bare NiSi(010), in the setting Pnma, whose b is the shortest axis, surface Si atom (bonded to 4 Ni and Si, and to Si of the adsorbate; 0.1 Å above the adsorbate-free surface's top heavy atom; one of 2 alike) beside reacted SiI4 (split into I2Si (on Ni and Si) and 2 × I (on Ni and Si)), coverage 0.89 per nm² | r2SCAN+rVV10 (remark: the thin slab distorts; the surface is metastable, as it has a lower form; other products may be lower) | min. Si-Ni bond distance: 2.24 Å | Si-Ni bond length (max): 2.39 Å | internuclear distance of the silicon-silicon bond: 2.53 Å | Si–Si bond length to the adsorbate: 2.33 Å
AlN in P6₃mc, ordered alloy with Si substituting for 1 of 8 N atoms, WZ structure, P3m1 Al₈N₇Si cell, charge state q = 0, (101̄0)[1̄21̄0] shear loading, other σij = 0 | r2SCAN (remark: not checked against measurements; earlier instabilities weren't tested) | theoretical shear strength at the first true-stress peak: 12.9 GPa | γ_eng at τ_peak: 27.4 % | relative change in ideal shear strength τ_max vs. the pure host: -35.1 %
Cu in Fm-3m, step along [1-12] on the (110) surface, unreconstructed, one layer high, from the vicinal (13 11 -1) surface with terraces 12.4 Å wide, for the Cu atom with 10 neighbours within 3.03 Å | PBEsol | atomic shift from the bulk-truncated position perpendicular to the vicinal plane (positive toward the vacuum): 0.02 Å | average bond length change relative to bulk: -0.6 % | mean energy of the filled d states (EF set to zero): -2.71 eV
gaseous WCl5(NCMe), NCMe: acetonitrile | ωB97M-V//PBE0-D3(BJ) | ground-state spin multiplicity: 2
CH3C(C)CHCC adsorbed on Ru(0001) precovered with 11.8 O per nm², 1.02 nm² cell | r2SCAN+rVV10//rev-vdW-DF2 (remark: the same calculation in rev-vdW-DF2 missed its lab check on clean surfaces) | E_form using CH₄ gas and H₂ gas as references: 8.42 eV | change in adsorption energy relative to the clean surface (positive = weaker binding): 2.34 eV
Pt₂NiGe in Fmmm, structure optimized with r2SCAN, axes chosen so that c > b > a | r2SCAN+SOC + Boltzmann transport with a constant mean free path (remark: not checked against measurements) | transverse orbital magnetoresistance Δρ/ρ at Bλ = 100 T nm (averaged over three axes): 2.8 % | transverse orbital magnetoresistance Δρ/ρ at Bλ = 1000 T nm (averaged over three axes): 95 % | orbital Δρ/ρ (B ∥ I, three-axis average, Bℓ = 100 T nm): 1.1 % | orbital Δρ/ρ (B ∥ I, three-axis average, Bℓ = 1000 T nm): 18 %
tetragonal (P4mm) PbTiO₃(001) sandwiched between SrO-terminated SrRuO₃(001) electrodes under short-circuit conditions, 17 cation planes thick, ending in TiO2, cubic perovskite SrRuO3 strained to fit the film, abrupt single-domain model, with Hf in place of all the outermost cations at its top interface, at the bottom electrode | LDA on r2SCAN+rVV10 geometries (remark: the same calculation in r2SCAN+rVV10 missed its lab check; sensitive to spin; a band edge is near the Fermi level in r2SCAN+rVV10, so carriers may spill into the film; carriers spilled into the film in r2SCAN+rVV10, so barriers and fields reflect a pinned band edge, not the interface; includes any change in the interface's bonding) | electron barrier change ΔΦn upon polarization switching (away from the electrode minus toward it): 1.59 eV
Cu-site Rh in amorphous Cu₅₀Ta₅₀, site average | RPBE on r2SCAN geometries (remark: the same calculation in r2SCAN missed its lab check; a learned potential made the glass; only 2 sites gave a value; sites were chosen for an easy hop of the host's atom) | difference in vacancy-mediated diffusion activation energy from Cu self-diffusion, taken as barrier difference less vacancy binding energy: 0.04 eV
aqueous-phase Si–N bond cleavage by H2O in the silicon nitride model cluster Si(NH₂)₂F-NHSiH₃, 1 further explicit water, in pure water, associative path | ωB97M-V/C-PCM//B3LYP-D4 (remark: this method missed its lab check) | ΔGRC relative to isolated reactants (T = 25 °C): 21.0 kJ mol⁻¹ | G(TS1) − ΣG(isolated reactants) at 25 °C (Si–O bond formation and 2 H transfers): 73.8 kJ mol⁻¹ | ΔG of the first intermediate (adduct) vs. separated reactants at 25 °C: -23.2 kJ mol⁻¹ | G(INT2, adduct) − G(separated reactants) at 25 °C: 53.6 kJ mol⁻¹ | free energy of adduct intermediate IM3 with respect to the isolated reactants at 25 °C: 34.9 kJ mol⁻¹ | ΔG‡ of TS4 (Si–N bond scission) measured from the separated reactants at 25 °C: 41.1 kJ mol⁻¹
isolated Rh atom adsorbed on the clean α-Al₂O₃(0001) surface | rev-vdW-DF2 (remark: the same calculation in r2SCAN+rVV10 missed its lab check on barriers) | adatom migration barrier for hopping in the most favourable direction: 0.425 eV
amorphous phase of In-Ga-Zn-O with 2:1:3 cation stoichiometry, Zn atom (bonded to 4 O; 3.66 Å from the defect) at an O vacancy holding two H (charge +2; as one H on metal and a hydroxyl; the missing O was bonded to 1 In and 3 Zn; nearest metals Zn at 1.7 Å, Zn at 2.2 Å, Zn at 2.2 Å, In at 2.5 Å and Zn at 3.0 Å) | LAK on r2SCAN geometries (remark: such values missed their lab check; a learned potential made the glass) | C_Q(⁶⁷Zn): 29.9 MHz
gas-phase reaction Al(CH3)Br2 → AlBr + CH3Br | RPBE//PBE0-D3(BJ) (remark: not checked against measurements) | ΔrH(298 K): 248.7 kJ mol⁻¹
tetragonal (P42/nmc) ZrO2 with Si on 6.25% of the cation sites, clamped to the polar phase's (001) plane at -3% biaxial strain, in its own lowest orientation, one quasi-random Zr30Si2O64 cell | PBEsol (remark: the same calculation in r2SCAN+rVV10 missed its lab check; the tetragonal cell is distorted, and is tetragonal only on average) | relative energy with respect to the ferroelectric Pca2_1 film: -62.5 meV per formula unit
isolated neutral Br–Sr atom pair, lowest state found, referenced to the free atoms | scalar-relativistic PBE0 (remark: not checked against measurements) | pair potential V(r) at r = 0.7 Å: 661.6 eV | pair potential V(r) at r = 0.8 Å: 411.1 eV | pair potential V(r) at r = 0.9 Å: 269.3 eV | pair potential V(r) at r = 1 Å: 181.0 eV | pair potential V(r) at r = 1.1 Å: 122.8 eV | pair potential V(r) at r = 1.2 Å: 84.29 eV
Ti-substituted Pca2₁ HfO₂, 6.25% of cation sites, (111) epitaxial film, +3% biaxial strain, alloy modeled by one Hf₃₀Ti₂O₆₄ SQS, polarization reversal of 32 formula units along the lowest path found without constraints | HSE06 on r2SCAN+rVV10 geometries (remark: the saddle is unconfirmed) | theoretical bandgap (at the transition state): 5.13 eV
untwisted (0°) bilayer of PtSe₂ atop HfS₂ with the stacking sequence AbC AbC, stacking order: bottom → top, anions: uppercase, in-plane lattices: strained to match | r2SCAN+rVV10 (remark: not checked against measurements) | VB maximum at 0.16 of the Γ-to-M segment (upper vacuum level set to zero): -5.897 eV | fraction of the VBM state localized on layer 1 from the bottom: 0.00 % | fraction of the VBM state localized on layer 2 from the bottom: 100 % | conduction band minimum at M relative to the top vacuum level: -5.128 eV | fraction of the CBM state localized on layer 1 from the bottom: 99 % | fraction of the CBM state localized on layer 2 from the bottom: 1 %